We ran PET-OMat-S (machine-learned potential) on Y3NiGa3Si2 (P-62m) and found that its lowest zone-center optical phonon frequency (negative if imaginary) is 112.6 1/cm.

We ran rVV10 on a sheet of Ta2CrSe6 (C2/m) (2 layers) and found that its vacuum work function is 5.01 eV.

We ran DFT (LDA) on the Cd3Zn2S3Te2 (100) surface (I-4m2) (thickness t = 4.2 Å) (remark: doubtful: it includes the strain energy of another functional's geometry) and found that its surface energy γ is 0.37 J m⁻².

When neutral Ti on the La site (site 2 of 3) in La3Ti4O12 (Amm2) (38 atoms/cell) is calculated with DFT-PBEsol, the density of states within about 0.4 eV of the Fermi energy is 0.337 states/eV per atom.

We ran DFT-HSE06 on the Fe5O8 (100) surface (C2/m) (thickness t = 14.3 Å) (remark: doubtful: it includes the strain energy of another functional's geometry) and found that its surface energy γ is 1.49 J m⁻².

We ran DFT-HSE06 on a Si-for-As substitution in KZnAs (P-6m2) (substituted fraction x = 1/12) (remark: doubtful: it includes the strain energy of another functional's geometry) and found that its substitution energy E_sub is 2.49 eV.

We ran DFT-HSE06 on YRuSb2 (P4/nmm) and found that its density of states within about 0.2 eV of the Fermi energy is 0.301 states/eV per atom.

We ran WC on a neutral Mo-on-Hf antisite in Hf2Zr3MoN6 (P31m) (36-atom cell, from the pure elements) (remark: doubtful: it includes the strain energy of another functional's geometry) and found that its defect formation enthalpy ΔH_f is 3.41 eV.

When Sn2PtSe2S4 (Cm) is calculated with HLE17, the calculated band-gap energy is 1.29 eV.

We ran DFT-PBEsol on the Pt2AgCu4 (11-20) surface (R3m) (thickness t = 4.0 Å) and found that its vacuum work function is 4.83 eV.

When Fe6Ni8AlGa (Cmmm) is calculated with DFT-r2SCAN, the calculated band-gap energy is 0.00 eV.

When a Sn-for-Si substitution in orthorhombic zinc silicon nitride (substituted fraction x = 1/8) is calculated with DFT (LDA), the calculated largest energy gap near the Fermi level is 3.029 eV and the calculated HOMO-LUMO gap is 3.029 eV.